DFT results

We ran r2SCAN+rVV10 on NaCdBi (space group F-43m) and found that its modulus of rigidity is 17 GPa and its Young's modulus of elasticity is 44 GPa.

When CoMn4FeN4 (space group Cmmm, No. 65) is calculated with r²SCAN, the modulus of rigidity is 103 GPa and the Young's modulus of elasticity is 251 GPa.

When Ca3ScMoO6 (space group R-3c) is calculated with r²SCAN, the modulus of rigidity is 58 GPa and the Young's modulus of elasticity is 151 GPa.

We ran r2SCAN+rVV10 on Y4TiF16 (space group P-1, No. 2) and found that its modulus of rigidity is 20 GPa and its Young's modulus of elasticity is 51 GPa.